Calculated properties

| compound | space group | observed | functional | calculated energy band gap [eV] |
|---|---|---|---|---|
| Ag2S5 | C2, #5 | - | HSE06 | 1.51 |
| HfTa2O7 | C2/c, #15 | - | HSE06 | 4.92 |
| Sn7GeO16 | Immm | - | HSE06 | 2.84 |
| aluminum nitride (AlN) | Pbam, #55 | AlN (hexagonal): band gap 6.2 eV (300 K, direct) | HSE06 | 5.39 |
| RbLiO | P6_3/mmc, #194 | - | HSE06 | 3.84 |
| distrontium ruthenate (Sr2RuO4) | Pbam, #55 | - | HSE06 | 2.59 |
| Ca4Ta6O19 | I23, #197 | - | r2SCAN | 3.29 |
| Zn23In2O26 | Amm2, #38 | - | HSE06 | 2.18 |
| MnTi3O8 | Cmmm, #65 | - | r2SCAN+U | 1.46 |
| scandium tellurate (Sc2TeO6) | P321, #150 | - | G0W0 with spin-orbit coupling | 5.74 |
| Na2PdS | Cmcm, #63 | - | HSE06 | 0.57 |
| sodium trititanate (Na2Ti3O7) | P2_1/m, #11 | optical gap 3.7 eV (pristine, undoped, UV-vis diffuse reflectance) | DD-r2SCANH | 5.79 |
| YGaSe2 | R-3m, #166 | - | G0W0 with spin-orbit coupling | 1.77 |
| Cs3B2C6 | R-3m, #166 | - | r2SCAN+rVV10 | 0.00 |
| MgInGaTe4 | I-4, #82 | - | HSE06 | 2.14 |
| Pb3O2(OH)2 | R3c | - | HSE06 | 2.96 |
| K3SbO4 | P-1 | - | HSE06 | 4.10 |
| Sb3AsS6 | Pmc21 | - | HSE06 | 1.44 |
| Li9Cu7Te8 | F-43m | - | r2SCAN+rVV10 | 1.48 |
| Cs7Sc15S24 | P-31m, #162 | - | r2SCAN+rVV10 | 0.00 |
| AgBOS | P21 | - | HSE06 | 2.41 |
| NaSrAlH2F4 | P321 | - | r2SCAN+rVV10 | 4.07 |
| Ti3WO6(PO4)2 | P1, #1 | - | HSE06 | 3.50 |
| Co5Pd10B | I4 | - | r2SCAN | 0.00 |